{"formula": "PtZrSi₂", "sg": "Cmcm, #63", "xc": "PBEsol", "DOS within ~0.2 eV of EF [states/eV per atom]": 0.195, "Voigt–Reuss–Hill shear modulus [GPa]": 75.57, "Young's modulus (Voigt–Reuss–Hill average) [GPa]": 197.4, "νH": 0.306, "longitudinal acoustic velocity (polycrystalline average) [km s⁻¹]": 5.551, "polycrystalline transverse sound velocity [km s⁻¹]": 2.933}
{"formula": "ordered InP₀.₅As₀.₅", "sg": "Cm, #8", "case": "selenium replacing phosphorus (site 1 of 4), substituted fraction x = 1/8", "xc": "PBEsol", "remark": "doubtful: it relaxed to a cell whose proportions differ from the given one's by over 8%", "substitution energy E_sub [eV]": 0.0}